Computed values

## baddeleyite (ZrO2), Va_{O}-Sr_{Zr} associate, +1 charge state, spin-1/2, at the O site with 3 Zr neighbors at an average distance of 2.09 Å, near-C1 symmetry
r²SCAN on HSE06 geometries results
remark: this charge is never the stable one
net spin on all the O atoms: 1.03 electrons
net spin on all the Sr atoms: 0.01 electrons
net spin on all the Zr atoms: -0.04 electrons